r2SCAN+rVV10 shifted to the HSE06 gap predicts that Sr2SiSe4 (space group P2_1/m, monoclinic) has a refractive index in the long-wavelength limit of 2.31, an ion-clamped dielectric constant of 5.34, a real part of the complex refractive index at 589 nm of 2.42, a zero-frequency electronic birefringence Δn(0) of 0.040, a Δn(589 nm) of 0.040 and a reciprocal dispersive power of 16.

r2SCAN shifted to the HSE06 gap + SOC gives BiCa2BaNa3Sb2 (space group Amm2, orthorhombic) a refractive index in the long-wavelength limit of 3.04, an ion-clamped dielectric constant of 9.25, a real part of the complex refractive index at 589 nm of 3.96, a zero-frequency electronic birefringence Δn(0) of 0.030, a Δn(589 nm) of 0.608 and a direct absorption onset at α = 1 μm⁻¹ of 1.47 eV.